Computed values

Crystal, Symmetry, System, Method, Isotropic ¹³C hyperfine coupling constant [MHz], "Dipolar part of the ¹³C hyperfine interaction, (A∥ − A_iso)/2 [MHz]", Voronoi spin population of the atom [electrons]
C, Fd-3m, "Be on C's site next to N on C's site, charge +1, spin 1, about C3v symmetry, nucleus: C with 3 C at 1.49 to 1.51 Å and 1 Be at 1.71 Å, with the most spin, mean of 3 alike", PBEsol on HSE06 geometries, 16.1, 12.1, 0.203